First-principles data

| Formula | Symmetry | Method | Result |
|---|---|---|---|
| tetragonal chromium arsenate | #109 | r2SCAN+U | mean Bader basin volume (Cr) 7.5 Å³; mean Bader basin volume (As) 6.2 Å³; mean Bader basin volume (O) 11.0 Å³ |
| La4SbP2O | Cmcm | r2SCAN+rVV10 | mean Bader basin volume (La) 23.3 Å³; mean Bader basin volume (Sb) 48.0 Å³; mean Bader basin volume (P) 33.1 Å³; mean Bader basin volume (O) 14.4 Å³ |
| Rb2SiS3 | C2/m | r2SCAN+rVV10 | mean Bader basin volume (Rb) 28.5 Å³; mean Bader basin volume (Si) 6.0 Å³; mean Bader basin volume (S) 36.9 Å³ |
| cubic W3Ga | #223 | r2SCAN | mean Bader basin volume (W) 16.2 Å³; mean Bader basin volume (Ga) 12.7 Å³ |